With HSE, we obtain for Cs2TaNbO6 [No. 38] a calculated energy band gap of 4.58 eV. With r²SCAN-L, we obtain for In4Sb3Se [No. 25] an atomic volume of 28.1 Å^3/atom. With GGA-PBEsol, we obtain for CoPt3 [No. 139] a longitudinal wave velocity of the polycrystalline aggregate of 4.607 km s⁻¹, a transverse wave speed cT in a polycrystalline solid of 2.331 km s⁻¹ and an elastic Debye temperature θD of 322.2 K. With PBEsol+D3(BJ), we obtain for CaSbO2Cl [No. 11] ((001)-plane biaxial strain: +1%) a calculated minimum direct band gap of 3.679 eV. Calculations on CsBeAs [C2/m] with r²SCAN yield an ε(0) of 9.5. With r²SCAN+D4, we obtain for β-gallium oxide [No. 12] ((100)-plane biaxial strain: +2.4%) a lowest optical phonon frequency at Γ (imaginary shown as negative) of 108.7 cm^-1, an average electronic part of the relative permittivity of 3.819 and a zero-frequency electronic refractive index (directional average) of 1.954. Measurements on unstrained Ga2O3 (C2/m) find a refractive index of 1.93. Measurements on unstrained Ga2O3 (β, C2/m) find an electronic permittivity of 3.57. With GGA-PBEsol, we obtain for Ag2CdZrTe4 [I-42m] a second-order elastic constant C13 of 41.16 GPa, a second-order elastic constant C33 of 52.16 GPa, a second-order elastic constant C44 of 7.92 GPa, a Hill-averaged Poisson ratio of 0.427, a longitudinal wave velocity of the polycrystalline aggregate of 3.057 km s⁻¹ and a transverse wave speed cT in a polycrystalline solid of 1.089 km s⁻¹. Calculations on SrAg2GaZn [No. 44] with rev-vdW-DF2 yield a density of states within about 0.2 eV of the Fermi energy of 0.481 states/eV per atom. Calculations on ScNi6P4 [No. 187] with GGA-PBEsol yield an atomic volume of 11.6 Å^3/atom. With GFN1-xTB (tight binding), we obtain for ZrPt2SSe5 [No. 156] (+0.75% uniaxial deformation along [0001]) (remark: doubtful: it relaxed to a cell whose proportions differ from the given one's by over 8%) an atomic volume of 19.8 Å^3/atom. Calculations on TaAl3 [P4/mmm] with DFT-LDA (remark: doubtful) yield a density of states within about 0.2 eV of the Fermi energy of 0.384 states/eV per atom. Calculations on Ba3CoO6 [No. 12] with optB86b-vdW yield a density of states within about 0.2 eV of the Fermi energy of 0.704 states/eV per atom, a spin polarization P close to the Fermi level of -97.79 % and a highest spin moment of any atom of 1.486 μB. With PET-OMat-S (machine-learned potential), we obtain for MnRuCoAl [No. 216] an atomic volume of 12.4 Å^3/atom. With HSE06+D3, we obtain for Cu2TeBr6 [No. 148] (+1.2% uniaxial deformation along [1-100]) a calculated energy band gap of 2.46 eV. With GGA-PBEsol, we obtain for CsNa2RhCl6 [No. 148] (at a pressure of 4 GPa) an atomic volume of 24.2 Å^3/atom. With DFT-LDA, we obtain for CaGa3Ge [Cm] a density of states within about 0.2 eV of the Fermi energy of 0.287 states/eV per atom. Calculations on GeIBr [No. 12] with vdW-DF2 yield an atomic volume of 37.5 Å^3/atom. With GGA-PBEsol, we obtain for AuMgBi [No. 216] (at a pressure of 3 GPa) a lowest optical phonon frequency at Γ (imaginary shown as negative) of 115.8 cm^-1. Calculations on SrIrZn2 [No. 160] ((0001)-plane biaxial strain: -4.5%) with SG4 yield a density of states within about 0.2 eV of the Fermi energy of 0.406 states/eV per atom, a mean Fermi speed of 4.139 10⁵ m/s, a strain energy of 65.27 meV per atom and a direction-averaged in-plane stress σip (positive for tension) of -10.50 GPa. With PET-OMat-S (machine-learned potential), we obtain for Lu2O2Te [No. 164] ((10-10)-plane biaxial strain: +1%) (remark: without LO-TO splitting) a top zone-centre optical mode of 455 cm^-1. With DFT-LDA, we obtain for W3NbC4 [No. 38] a ΔEf of -0.23 eV per atom. With r²SCAN+rVV10, we obtain for VCr7 [I4/mmm] a calculated energy band gap of 0.00 eV. Calculations on Ba5Ta4O15 [No. 164] ((0001)-plane biaxial strain: +1%) with r²SCAN yield an out-of-plane strain ε⊥ for the (0001) orientation of -0.730 %. With HSE, we obtain for Sr2WO5 [No. 15] ((001)-plane biaxial strain: +2.4%) an atomic volume of 15.3 Å^3/atom.